DFT results

| crystal | symmetry | system | theory | remark | result |
|---|---|---|---|---|---|
| Hf8Al2C3N3 | P-3m1 | - | r2SCAN | - | electronic density of states near the Fermi level (within about 0.4 eV) 0.241 states/eV per atom |
| Nb2O2F3 | C2/c | - | PBEsol | - | electronic density of states near the Fermi level (within about 0.4 eV) 0.399 states/eV per atom |
| LaZrTaN3 | P21/m | neutral La-on-Zr antisite (La_Zr), 24-atom cell, from the pure elements | TM | doubtful: it includes the strain energy of another functional's geometry | defect formation energy 1.9 eV |
| HfNiAuAl (10-10) | P-3m1 | 7.3 Å film | TM | - | E_vac − EF 4.2 eV |